First-principles data

r2SCAN gives PtPd₂K₃Cs₃C₆ [Cm, No. 8] a magnetic moment per atom of 0.00 Bohr magnetons per atom. HSE06 predicts that wolframite-type indium vanadate has a ΔE_f of -2.02 eV atom⁻¹. r2SCAN gives Be3GeS5 [C2221] a G-modulus of 53 GPa and a modulus of elasticity in tension of 127 GPa. r2SCAN predicts that Cu3NiPd2O6 [I4122] has a magnetic moment per atom of 0.00 Bohr magnetons per atom. r2SCAN predicts that RuFe₂Ti₃ [P3̄m1, No. 164] has a magnetic moment per atom of 0.00 Bohr magnetons per atom. r²SCAN+U, with HSE06's ε∞ predicts that nickel tantalate [P321, No. 150] has a static dielectric constant of 34.7. Measurements on NiTa2O6 (P42/mnm) find a static permittivity of 25 (ceramic, at microwave frequency). r2SCAN predicts that TiTa6MnFe8Sb8 [F-43m] has a G-modulus of 81 GPa and a modulus of elasticity in tension of 209 GPa. r2SCAN gives Pt₃SeS₂ [C2/c, No. 15] a volume of 19.6 Å³ per atom. Boltzmann equation in the hybrid HSE06 gives MgCo2V2O8 [C2/m] (temperature: 300) (remark: without scattering by spins) a directionally averaged HSE06 κ_L at room temperature of 5.7 W/(m·K), a min. principal κ_L (300 K, BTE, HSE06) of 5.00 W/(m·K) and a κ_L,max/κ_L,min at room temperature (HSE06, BTE) of 1.28. r²SCAN+rVV10 predicts that poly(triazine imide) (C₂HN₃) [P6₃/mcm, No. 193] has a volume of 11.3 Å³ per atom. r2SCAN gives Hg₂La [P6/mmm, No. 191] a computed VBM–CBM gap of 0.00 eV. the bands' velocities (r²SCAN, with PBEsol's spin-orbit correction) gives TaGeSi [I4mm, No. 107] (spin-orbit: if heavy) a Drude plasma frequency from r2SCAN, SOC-corrected where applicable of 5.75 eV. PBEsol predicts that BeHf₂B [Amm2, No. 38] has a smallest principal value of the phonon-limited resistivity tensor at room temperature with spin-orbit coupling (SOC) of 30.49 uOhm cm, a resistivity anisotropy ρ_max/ρ_min with SOC of 2.91, an electrical resistivity due to phonon scattering at 77 K in the Ziman approximation, with spin-orbit interaction of 8.27 uOhm cm, a temperature coefficient of the phonon-limited resistivity at room temperature with spin-orbit coupling of 0.379 % per K, a Drude electron collision time at room temperature with spin-orbit effects included of 6.7 fs and a PBEsol plasma energy including spin-orbit coupling of 3.89 eV. r2SCAN predicts that Be4SiO6 [C222] (temperature: 300) has a lattice thermal conductivity along [001] at room temperature obtained by solving the BTE with r2SCAN force constants of 86.07 W/(m·K). HSE06 predicts that ThTeSe2 [P21/m] (carriers: both) has a minimum vertical separation between the two lowest conduction bands near the CBM (HSE06, up to 5 eV) of 0.18 eV, a m_h* in the lightest direction (HSE06) of 0.51 m_0, a largest eigenvalue of the HSE06 hole effective mass tensor of 3.21 m_0, an assured hole density-of-states effective mass (HSE06) of 1.61 m_0, a N_v*K* for holes (HSE06) of 2.4 and an assured HSE06 complexity factor for holes of 2.4. Boltzmann equation in r²SCAN gives Pt2TiO6 [Pnnm] a Wigner coherence term as a fraction of the total lattice thermal conductivity at room temperature (r2SCAN, Boltzmann transport) of 4.51 %, a κ_ph anisotropy (most conductive over least conductive direction) at room temperature in r2SCAN of 4.4, a lattice thermal conductivity along the least conductive direction at room temperature (r2SCAN) of 6.22 W/(m·K), a r2SCAN average phonon linewidth-to-frequency ratio at room temperature of 3.8 % and a r2SCAN BTE lattice thermal conductivity at room temperature, averaged over x, y and z of 13.56 W/(m·K).